[r2SCAN+rVV10] TiSi (titanium monosilicide), (100)-oriented film, about 7 Å thick, with Zr for the outermost Ti: workfunction = 3.59 eV